DFT results

According to DFT-r2SCAN, the (010) surface plane of B3 Ta1 V1 (space group Cmcm) (top layer V, then B) has a surface formation energy of 3.41 J/m2.
At the DFT-r2SCAN level, the (01-12) surface plane of Pt1 Rh3 Y2 (space group R-3m) (top layer half a plane of Rh, then Y) shows a surface formation energy of 1.89 J/m2.
At the DFT-r2SCAN level, the (01-15) surface plane of palmierite-type Sr3(PO4)2 (top layer O, then 2 O) shows a surface formation energy of 0.79 J/m2.
According to DFT-r2SCAN, the (101) surface of Y2Pd5Si2 (space group P4/mmm) (ending in half a plane of YPd over Pd) has a surface formation energy of 1.76 J/m2.
According to DFT-r2SCAN, the (110) surface plane of fcc Au (top layer half a plane of Au, then Au) has a surface formation energy of 1.00 J/m2. Experiment gives Au (fcc, Fm-3m) a mean surface energy of 1.4 J/m² (solid surface tension).
According to r2SCAN+U, the (2-21) surface plane of Ni9 O10 (space group P-1) (top layer O, then Ni9O8) has a surface formation energy of 1.13 J/m2.
According to DFT-r2SCAN, the (100) surface plane of Al2 Eu1 Ge1 (space group Pnma) (top layer Ge, then EuAl) has a surface formation energy of 1.15 J/m2.
According to DFT-r2SCAN, the (20-1) surface plane of Ge3 Se4 (space group C2/m) (top layer Se, then Ge) has a surface formation energy of 0.12 J/m2.
According to DFT-r2SCAN, the (110) surface plane of B2 ScIr (top layer ScIr, then ScIr) has a surface formation energy of 2.09 J/m2.
According to DFT-r2SCAN, the (110) surface of LiInW2O8 (space group C2/c) (ending in O over O) has a surface formation energy of 0.65 J/m2.
At the r2SCAN+U level, the (110) surface plane of La4 Li1 Ni1 O8 (space group Cmmm) (top layer half a plane of Li, then La) shows a surface formation energy of 1.04 J/m2.
According to DFT-r2SCAN, the (011) surface of Ni2RhS4 (space group Imma) (ending in half a plane of Ni2Rh over 4 S) has a surface formation energy of 1.05 J/m2.
At the r2SCAN+rVV10 level, the (10-2) surface plane of As2 La1 (space group P2_1/c) (top layer As, then LaAs) shows a surface formation energy of 0.77 J/m2.
According to DFT-r2SCAN, the (110) surface plane of Heusler YCu2In (space group Fm-3m) (top layer YCu2In, then YCu2In) has a surface formation energy of 1.33 J/m2.
At the DFT-r2SCAN level, the (0001) surface plane of Ca2 Cu1 P3 Zn2 (space group P6_3/mmc) (top layer Zn, then P) shows a surface formation energy of 0.58 J/m2.
According to DFT-r2SCAN, the (100) surface plane of sulvanite Cu3VS4 (space group P-43m) (top layer half a plane of Cu, then 2 S) has a surface formation energy of 0.57 J/m2.